First-principles data

Y2PdSn3 [Cm] by MACE-MPA-0 (machine-learned potential) -> formation energy -0.7 eV per atom
YTiWIr$_2$ [I$\bar{4}$m2, No. 119] by r²SCAN -> formation energy -0.7 eV per atom
Sb$_3$P [P$\bar{1}$, No. 2] by rVV10 -> formation energy 0.1 eV per atom
Ag$_2$HgSiSeTe$_3$ [Cm, No. 8] by HSE -> formation energy -0.2 eV per atom
Ta5Nb [Cmmm] by HSE -> formation energy 0.0 eV per atom
Ir$_5$LiAl$_4$ [P4/mmm, No. 123] by LAK (remark: doubtful: it includes the strain energy of another functional's geometry) -> formation energy -0.9 eV per atom
CaTlSbI$_4$Br$_2$ [C2, No. 5] by PET-MAD-S 1.6 (machine-learned potential) -> formation energy -1.2 eV per atom
Sb2Ga2PAs3 [Pmm2] by MS-B86bl -> formation energy 0.1 eV per atom
CaScSb [I4/mmm, No. 139] by MS-PBEl -> formation energy -0.8 eV per atom
CrB-type niobium monoboride by RPA@r2SCAN -> formation energy -0.8 eV per atom
Cu$_2$AuIn [P4/mmm, No. 123] by r²SCAN -> formation energy -0.1 eV per atom
Ni3Si [P63/mmc] by r2SCAN-L -> formation energy -0.4 eV per atom [experiment: Ni3Si (Pm-3m): formation enthalpy = -149.1 kJ/mol (298 K)]
Au4Co3 [I4/mmm] by SevenNet-l3i5 (machine-learned potential) -> formation energy 0.2 eV per atom
Sr$_3$Ga$_2$SnPb [Imm2, No. 44] by DFT-LDA (remark: doubtful: it includes the strain energy of another functional's geometry) -> formation energy -0.6 eV per atom
Nb$_3$MoRu$_2$ [Cmmm, No. 65] by LAK (remark: doubtful: it includes the strain energy of another functional's geometry) -> formation energy -0.3 eV per atom
ordered LiCdP$_{0.5}$Sb$_{0.5}$ [R3m, No. 160] by HSE (remark: doubtful: it includes the strain energy of another functional's geometry) -> formation energy -0.5 eV per atom
MgHfIrGa [F$\bar{4}$3m, No. 216] by DFT-LDA -> formation energy -0.5 eV per atom
K2PdS2 [Cmc21] by HSE -> formation energy -1.0 eV per atom
MgHg2SSe2 [Cmc21] by PET-MAD-S 1.6 (machine-learned potential) -> formation energy -0.7 eV per atom
Ti$_4$GaN$_2$S [P$\bar{6}$m2, No. 187] by GGA-PBEsol -> formation energy -1.5 eV per atom
Sr$_2$Au$_3$Ga [Pmm2, No. 25] by DFT-LDA -> formation energy -0.7 eV per atom
LuHCl [R$\bar{3}$m, No. 166] by HSE06+D3(BJ) -> formation energy -1.6 eV per atom
HfAuIn [Cmcm] by DFT-LDA (remark: doubtful: it includes the strain energy of another functional's geometry) -> formation energy -0.4 eV per atom
Au2MgSiTe4 [I-4] by PET-OMat-S (machine-learned potential) -> formation energy -0.2 eV per atom